hexagonal Mn1 Se2 Zn1 in P-6m2, hexagonal by MACE-MPA-0 (machine-learned potential) => volume 23.7 Å³ per atom
tetragonal O6 Pb2 Ti1 Zr1 in P4/mmm, tetragonal by DFT (PBEsol) => hole mass (harmonic mean over directions) 0.432 m_e
YCuCr3O8 in P3m1 by PBE+U => largest spin moment on one atom 2.660 μB
tetragonal Ag2 In1 O5 Ta1 in P4mm, tetragonal, under 5 GPa pressure by DFT (PBE) => volume 14.2 Å³ per atom
ZnSnO3 in Cm by DFT (PBE) => volume 13.2 Å³ per atom
tetragonal Mg2 Pd1 Zn1 in P4/mmm, tetragonal, under uniaxial strain of +0.5% in the [001] direction by PET-OMat-S (machine-learned potential) (remark: without LO-TO splitting) => highest zone-center phonon frequency 274 cm⁻¹
TiW3 in P2/m, -1.5% uniaxial strain along [001] by DFT-LDA => longest distance from Ti to its first shell of neighbours 2.742 Å, mean transverse strain 0.518 %
orthorhombic Cr1 Nb1 S4 in Cmmm, orthorhombic by DFT (r2SCAN) (remark: doubtful: it includes the strain energy of another functional's geometry) => formation energy -0.89 eV per atom